Q: What does DFT-r2SCAN give for a free-standing 0.71 nm thick (0001) film of WC [P-6m2] (5 atomic layers, both faces W-terminated, with 6.8 O atoms/nm² adsorbed in an ordered layer on the top face) (remark: this method missed its lab check on elements' work functions)?
A: The work function Φ averaged over both faces is 5.24 eV.

Q: What does DFT-r2SCAN give for a freestanding (100) thin film (t = 0.21 nm) of W$_{2}$N [I4$_{1}$/amd, #141] (1-atom-thick layer) (remark: this method missed its lab check on elements' work functions; magnetic here, unlike the bulk, perhaps spuriously)?
A: The work function is 4.55 eV.